First-principles data

With DFT-r2SCAN, we obtain for monoclinic GdPtF7 in P21/c an effective hole mass along a direction tilted 8° from the normal to the b–c plane of 5.6 m_e, a b-axis hole effective mass of 11 m_e and a mh* (8° from c) of 14 m_e. Calculations on Sc5Rh4Si6 in Immm with DFT-r2SCAN yield an elastic modulus c44 of 81.0 GPa, an elastic modulus c55 of 74.2 GPa and an elastic modulus c66 of 78.0 GPa. With DFT-r2SCAN, we obtain for tetragonal Ta4Ir5Zn in P4/mmm a D(EF) with spin-orbit interaction of 0.76 per eV per atom and a cohesive energy Ec including the spin-orbit interaction of 6.94 eV per atom. Calculations on Nb2Ga5 in P4/mbm with DFT-r2SCAN yield an electric field gradient (EFG) Vzz at niobium nuclei of -9.15 ×10²¹ V/m², a Nb-site field-gradient asymmetry parameter of 0.41, a magnitude of e²qQ/h at the Nb site of 70.8 MHz and a frequency of the uppermost Nb NQR line of 11.6 MHz. Calculations on MgZnBr4 in C2/m with r²SCAN+rVV10 yield a ΔHf of -1.34 eV per atom. Calculations on orthorhombic ScIrSn2 in Cmcm with DFT-r2SCAN yield a Bader volume averaged over Sc sites of 12.3 Å³, a Bader volume averaged over Ir sites of 25.0 Å³ and a Bader volume averaged over Sn sites of 22.2 Å³. Calculations on BaAg2SiS4 in I222 with DFT-r2SCAN yield a bulk modulus B0 of 45 GPa. With DFT-r2SCAN, we obtain for orthorhombic Ho4Zn5Ge6 in Cmc21 a closest Zn–Ge contact distance of 2.48 Å, a dNN(Ge–Ge) of 2.49 Å and a closest Ho–Ge contact distance of 2.87 Å. Calculations on monoclinic V3Sb(PO4)4 in Pm with r²SCAN+U shifted to the HSE06 gap yield a refractive index at 589 nm normal to the bc plane of 1.85, a c-axis refractive index at 589 nm of 1.86 and an index of refraction for b-polarized light (589 nm) of 1.86. With DFT-HSE06, we obtain for Ga-1212 (Sr2PrCu2GaO7) (remark: 4f levels left out) a calculated Eg (direct) of 3.20 eV. Calculations on cubic ordered In0.125Ga0.875As in F-43m with r²SCAN+SOC yield a split-off energy Δso of 0.33 eV, a VB spin splitting of 0.00 meV and an energy separation of the spin-split conduction bands of 0.00 meV. Calculations on Mo3Cr3Si2 in R32 with DFT-r2SCAN yield a mean atomic volume of 13.1 Å³ per atom. With r²SCAN+U, we obtain for YbNiO3 in P21/c a bulk modulus B0 of 195 GPa. Calculations on monoclinic Sr3Cr2TiO9 in C2 with r²SCAN+U yield a mean atomic volume of 11.4 Å³ per atom. Calculations on tetragonal Cs2AgICl6 in I4/mmm with DFT-HSE06 yield a calculated energy band gap of 0.50 eV. Calculations on orthorhombic Li3BS3 (lithium orthothioborate) in Pnma with DFT-r2SCAN yield an electric field gradient (EFG) Vzz at boron nuclei of 2.72 ×10²¹ V/m², a B-site field-gradient asymmetry parameter of 0.01, a magnitude of e²qQ/h at the B site of 2.67 MHz and a frequency of the uppermost B NQR line of 1.34 MHz. Calculations on triclinic C10H9NO5S in P-1 with r²SCAN+rVV10 yield a pressure coefficient of the band gap dE_g/dP of -87.9 meV/GPa, a calculated hydrostatic deformation potential of the gap (dE_g/dlnV) of 0.96 eV, a calculated volume deformation potential of the minimum direct band gap of 0.71 eV and an incompressibility K of 10.9 GPa. With DFT-r2SCAN, we obtain for orthorhombic ordered Mg1.5Zn0.5Pt in Pnma a Pt 5d partial density of states at the Fermi level per eV per Pt atom of 0.16 and a Zn 3d partial density of states at the Fermi level per eV per Zn atom of 0.009. With DFT-r2SCAN, we obtain for orthorhombic Ti6MoCo5 in Immm a Ti 3d partial density of states at the Fermi level per eV per Ti atom of 0.58, a Mo 4d partial density of states at the Fermi level per eV per Mo atom of 0.24 and a Co 3d partial density of states at the Fermi level per eV per Co atom of 0.21. With DFT-r2SCAN, we obtain for hexagonal Pd3Au3Al2 in P-62m a D(EF) with spin-orbit interaction of 0.42 per eV per atom. With DFT-r2SCAN, we obtain for rhombohedral Sr3AgBiO6 in R-3c a Pugh's ratio B/G of 2.22, a compressional wave velocity of 4.71 km s⁻¹, a transverse sound velocity of 2.50 km s⁻¹, a mean sound speed of 2.80 km s⁻¹, a Debye temperature θD of 334 K and a minimum lattice thermal conductivity κ_min of 0.87 W/(m·K). With r²SCAN+rVV10, we obtain for monoclinic Au3Ge2Bi2 in C2/m a magnitude of e²qQ/h at the Bi site of 190 MHz and a frequency of the uppermost Bi NQR line of 29.0 MHz. Calculations on tetragonal Sc2IrAu in P4/mmm with DFT-r2SCAN yield an elastic modulus c11 of 192 GPa, an elastic modulus c12 of 105 GPa, an elastic modulus c13 of 122 GPa, an elastic modulus c33 of 180 GPa, an elastic modulus c44 of 66.5 GPa and an elastic modulus c66 of 54.3 GPa. With r²SCAN+SOC, we obtain for trigonal BiInWO6 in P-31c a VB spin splitting of 0.00 meV, an α (VB spin splitting) of 0.00 eV Å, an energy separation of the spin-split conduction bands of 0.00 meV and a conduction-band spin-splitting coefficient α of 0.00 eV Å.